At the PBEsol level, Na4ZrSnSe6 (#1) shows a mean interatomic distance between zirconium and its 4 nearest neighbouring atoms of 2.619 Å. According to PBEsol, HfZrO4 (#88) (remark: doubtful) has a mean interatomic distance between zirconium and its 4 nearest neighbouring atoms of 2.060 Å. According to PBE, ZrSiO4 (#3) has a mean interatomic distance between zirconium and its 4 nearest neighbouring atoms of 1.955 Å. At the PBEsol level, HfZr2N4 (Imma) shows a mean interatomic distance between zirconium and its 4 nearest neighbouring atoms of 2.144 Å. According to r²SCAN, ZrGeHf4O12 (I222) has a mean interatomic distance between zirconium and its 4 nearest neighbouring atoms of 1.959 Å. At the r²SCAN level, ZrGe2Si3O12 (P1) shows a mean interatomic distance between zirconium and its 4 nearest neighbouring atoms of 1.959 Å.